Compound, Case, Functional, Remark, Result
α-In2Se3-prototype monolayer AlInSeTe2 (top to bottom Te-In-Se-Al-Te), relaxed from a polar starting structure with the fourfold-coordinated metal at the bottom and the sixfold-coordinated one on top, r²SCAN+rVV10, not checked against measurements, d(Al–Se) for 4-fold coordinated Al 2.31 Å; d(Al–Te) for 4-fold coordinated Al 2.69 Å; d(In–Te) for 6-fold coordinated In 2.84 Å; d(In–Se) for 6-fold coordinated In 2.93 Å
an α-In2Se3-type monolayer of AlGaSe2Te (Se-Al-Te-Ga-Se from the bottom), "relaxed from a polar start, fourfold metal below and sixfold above", r²SCAN+rVV10, "not checked against measurements; rough, as the gap is nearly or fully closed; the polar form is unstable; another form is lower than the polar one", d(Al–Se) for 4-fold coordinated Al 2.47 Å; d(Al–Te) for 4-fold coordinated Al 2.52 Å; d(Ga–Se) for 6-fold coordinated Ga 2.53 Å; d(Ga–Te) for 6-fold coordinated Ga 2.86 Å